Crystal & Space group & System & Theory & Remark & Result \\
\hline
4H-SiC & - & Cl dopant on a C site, on the hexagonal site of C, net spin 1 μB at charge 0 and 0 μB at charge -1 & DD-r2SCAN & such barriers missed their lab check, and real ones can be far lower & classical barrier for electron capture at charge state 0 (configuration-coordinate diagram) 0.00 eV; Marcus barrier for electron capture in charge state 0 0.00 eV \\
monoclinic InGaZnO$_{4}$ & P2/m & N–vacancy complex ($\mathrm{N_{O}}$–$\mathrm{V_{Zn}}$), Ga and Zn ordered in rows, charge -2, spin 1/2, on the O site with 2 Ga and 2 Zn at a mean 2.03 Å, about Cs symmetry, nucleus: Ga with 4 O at 1.89 to 2.05 Å and 1 N at 1.90 Å, 1.9 Å from the atom with the most spin, mean of 2 alike & r2SCAN on HSE06 geometries & - & ⁶⁹Ga quadrupole coupling constant -20.4 MHz; ∫(ρ↑ − ρ↓) dV over the atom's Voronoi cell -0.008 electrons \\
otherwise H-terminated Ge(110) & - & band of the rock of SiH2 bonded to Ge and Si (mixed with the rock of SiH3 bonded to Si; one mode per cell) at the reacting site after the step Si2H6(g) → Si2H5* + H* (at two bonded surface atoms (bare Ge and bare Ge)), 1.4 nm² cell & r2SCAN+rVV10 & the product may have lower forms; less sure, as it couples to atoms that were held & share of the assigned vibration in the band 68 % \\
CH$_{3}$C(CH)OH adsorbed on the Al/Co-terminated CoAl(110) surface & - & - & rev-vdW-DF2 & this method missed its lab check & E$_{form}$ (ref. CH$_{4}$(g), H$_{2}$O(g), H$_{2}$(g)) 2.17 eV \\